Calculated properties

Ga<sub>2</sub>AlBSb<sub>4</sub> (P3m1); HSE06; bulk modulus 61 GPa
HfTiGe<sub>4</sub> (Amm2); HSE06; elastic Debye temperature 397.9 K
Ba3HfZr2O9 (P-3m1), +1.12% shear strain between [0001] and [11-20]; HSE06; computed smallest direct gap 5.037 eV; energy relative to the unstrained cell 0.639 meV/atom; shear stress 1.247 GPa
wolframite NiWO<sub>4</sub>, (001) plane strained biaxially by +1%; PBEsol+DMFT (remark: not the ground state); largest lasting moment of a d shell in the paramagnet 1.859 μB; largest instantaneous moment of a d shell 1.901 μB